DFT results

crystal & space group & method & result \\
\hline
Gd$_2$Pt$_2$BiSb & P-4m2, no. 115 & DFT (r2SCAN) & highest magnetic moment on any atom 7.05 Bohr magnetons; magnetization 0.00 T; magnitude of the spin polarisation P at the Fermi energy 0.0 %; energetic preference for ferromagnetism over the lowest-lying alternative ordering -4 meV per magnetic atom \\
TiOCl & Pmmn, no. 59 & r2SCAN+U+rVV10 & highest magnetic moment on any atom 0.68 Bohr magnetons; magnetization 0.00 T; energetic preference for ferromagnetism over the lowest-lying alternative ordering -10 meV per magnetic atom \\